monoclinic ordered BaLaSi0.5Ge1.5 (Cm)
functional: MACE-MPA-0 (machine-learned potential)
modulus of rigidity (Hill average): 23.10 GPa
Young's modulus E in the Hill approximation: 57.02 GPa
maximum phonon frequency at Γ (simulation cell): 218.3 cm^-1
mixing energy relative to BaLaSi2 and BaLaGe2 in the Cmcm structure: 7.620 meV per atom
Hill-averaged Poisson ratio: 0.234
polycrystalline P-wave velocity: 3.466 km s⁻¹

rhombohedral CoAuSn6 (R-3), Fe-for-Co substitution, 1 of 4 replaced
functional: HSE
DOS spin polarization near EF: -1.28 %
total spin moment per cell: 2.956 μB
max. atomic spin moment ms: 3.111 μB

orthorhombic ZrTe5 (Cmcm), Sn-for-Zr substitution, 1 of 6 replaced
functional: vdW-DF-C09
remark: doubtful: it includes the strain energy of another functional's geometry
ΔE_sub: 3.92 eV

orthorhombic RhSn4 (1 1 0) (Ccce), film thickness 8.3 Å
functional: PET-OMAD-S (machine-learned potential)
specific surface energy: 0.78 J m⁻²

monoclinic InGa5N5As (Cm), Si-for-Ga substitution (site 2 of 5), 1 of 15 replaced
functional: r²SCAN
a-axis lattice constant: 12.61 Å
lattice constant b: 3.366 Å
c lattice constant: 8.060 Å
average distance from the dopant site to its 3 nearest neighbors: 1.791 Å
atomic volume change ΔΩ/Ω0: 0.709 %

CeAg2In Heusler compound, Pb-for-In substitution, 1 of 8 replaced
functional: SevenNet-0 (machine-learned potential)
ΔE_sub: 0.22 eV

rhombohedral Sn3Si4Ge7 (R3)
functional: GGA-PBEsol
calculated largest gap near EF: 0.353 eV
calculated energy of the lowest unoccupied state relative to the highest occupied state: 0.353 eV

TiPtSi2 (Pmn21), (010) surface, 11.1 Å film
functional: HSE
work function φ: 3.87 eV

tetragonal Ba5Ga (1 1 0) (P4/mmm), film thickness 5.8 Å
functional: DFT-LDA
remark: doubtful: it includes the strain energy of another functional's geometry
specific surface energy: 0.57 J m⁻²

tetragonal Ta7Mo (P4/mmm), W-for-Mo substitution, 1 of 4 replaced
functional: BEEF-vdW
remark: doubtful: it includes the strain energy of another functional's geometry
ΔE_sub: 0.12 eV

Ba4Mg5Y (P4/mmm)
functional: GGA-PBEsol
N(E) within ~0.2 eV of EF: 0.873 states/eV per atom
modulus of rigidity (Hill average): 12.63 GPa
Young's modulus E in the Hill approximation: 31.58 GPa
C11: 27.27 GPa
C12: 17.31 GPa
C13: 17.63 GPa

cubic MgYCu2 (Fm-3m), Sc-for-Y substitution, 1 of 8 replaced
functional: BEEF-vdW
N(E) within ~0.4 eV of EF: 0.668 states/eV per atom